Computed values

crystal; symmetry; system; theory; remark; result
CaCrF6; R-3; neutral F vacancy, 32-atom cell; DFT-HSE06; -; "theoretical electronic gap between occupied and empty levels 1.029 eV; net spin magnetic moment per cell 9 Bohr magnetons; maximum local spin moment 2.478 Bohr magnetons"
ZrIBr₂; Cmcm; -; SevenNet-0 (machine-learned potential); doubtful: it includes the strain energy of another functional's geometry; ΔE_f -1.38 eV/atom
LiMoOsAl; F-43m; -; DFT-PBEsol; -; ΔE_f -0.27 eV/atom
WCo3Ni4; I4/mmm; neutral W vacancy, 32-atom cell, from the pure elements; DFT-PBEsol; -; ΔE_f 2.00 eV
Fe₂GeO₅(010) surface; Cmcm; 9.8 Å film; r2SCAN+rVV10; doubtful: it includes the strain energy of another functional's geometry; surface energy 1.26 J/m²
Nb₄Pd₅Pt intermetallic; Amm2; -; DFT-PBEsol; -; atomic volume 15.5 Å³/atom
PdPtGe (palladium platinum germanide); I4̄m2; (100)-oriented surface, 7.9 Å film; DFT (LDA); doubtful: it includes the strain energy of another functional's geometry; surface energy 1.68 J/m²
La3Cu; P4/mmm; (110) surface, 7.7 Å film; r2SCAN+SOC; doubtful; N(E) within ~0.2 eV of E_F 1.381 states/eV per atom
In₂Al₂NAs₃; Pmm2; -; DFT-r2SCAN; -; N(E) within ~0.4 eV of E_F 0.050 states/eV per atom
HfSe₂ (hafnium selenide); R3̄m; 2D sheet, 4 layers; DFT (LDA); -; CBM depth below vacuum 5.47 eV
SrCu₄Ga₄ intermetallic; I4/m; (100)-oriented surface, 8.3 Å film; HISS; -; work function Φ 4.14 eV
HfSn₂PtS₈ (hafnium tin platinum sulfide); P3m1; Br_S defect (site 6 of 8), 1 in 24; rVV10; doubtful: the moment doesn't fit the electron count, so bands are partly filled on this k-mesh; "net spin magnetic moment per cell 0.579 Bohr magnetons; maximum local spin moment 0.060 Bohr magnetons"
Pt3Pd4Au; C2/m; neutral Pd vacancy (next to 3 Au, 4 Pd and 5 Pt), 32-atom cell, from the pure elements; DFT-r2SCAN; -; ΔE_f 0.99 eV
Cr₂Ag₂SbS₆; C2/m; Mn_Cr defect, 1 in 6; HISS; -; "theoretical maximum gap around the Fermi energy 0.269 eV; theoretical electronic gap between occupied and empty levels 0.269 eV; net spin magnetic moment per cell 16 Bohr magnetons; maximum local spin moment 4.000 Bohr magnetons"
O1-NiO₂; P3̄m1; -; MN15-L; -; "theoretical maximum gap around the Fermi energy 1.207 eV; theoretical electronic gap between occupied and empty levels 1.207 eV"
Ba₂LaRuO₆ (barium lanthanum ruthenium oxide); R3̄; Rb_Ba defect, 1 in 6; PBEsol+DMFT; not the ground state; "highest long-lived on-site d-electron moment in the paramagnetic (PM) phase 2.320 Bohr magnetons; largest instantaneous d-shell magnetic moment 2.655 Bohr magnetons"